DFT results

| formula | symmetry | case | functional | remark | result |
|---|---|---|---|---|---|
| 4H-SiC | - | substitutional P on the C site neighboring substitutional vanadium on the Si site, 4H polytype, charge 0, spin 1, on the quasi-cubic site of C and the quasi-cubic site of Si, about C3v symmetry, nucleus: C with 4 Si at 1.87 to 1.89 Å, 4.03 Å from the atom with the most spin, mean of 6 alike | DD-PBE0 on HSE06 geometries | - | isotropic ¹³C hyperfine coupling a 3.69 MHz; axial ¹³C hyperfine coupling b (A∥ = a + 2b) 0.50 MHz; net spin on the atom (in its Voronoi cell) 0.007 electrons |
| C | Fd-3m, No. 227 | substitutional Hf, charge +1, spin 1/2, about Cs symmetry, nucleus: C with 4 C at 1.51 to 1.60 Å and 1 Hf at 2.27 Å, 1.53 Å from the atom with the most spin, mean of 2 alike | r2SCAN on HSE06 geometries | in a test radical the isotropic part was over 25% off the all-electron value | isotropic ¹³C hyperfine coupling a -5.96 MHz; axial ¹³C hyperfine coupling b (A∥ = a + 2b) 1.83 MHz |